Computed values

Task: estimate the PBEsol result for a neutral Mg-on-Ga antisite (Mg$_{Ga}$) (next to 4 Ga and 4 K) in K$_2$Mg$_3$Ga$_3$ in R3m (32-atom cell).
Answer: average outward relaxation of the first-neighbor shell around the defect 0.033 Å and displacement d$_{max}$ of the most displaced host atom 0.076 Å